DFT results

| crystal | symmetry | system | method | remark | initial-state chemical shift of the beryllium 1s binding energy for one atom 3.5 Å from the centre of the defect, referenced to the perfect lattice [eV] | initial-state chemical shift of the beryllium 1s binding energy for one atom 4.0 Å from the centre of the defect, referenced to the perfect lattice [eV] |
|---|---|---|---|---|---|---|
| wurtzite beryllium oxide | P63mc | boron–fluorine defect pair (B_Be–F_O), net charge -2 e | r²SCAN | such values missed their lab check, which had only other elements; functionals differ on Be's initial-state shifts | -1.07 | -1.50 |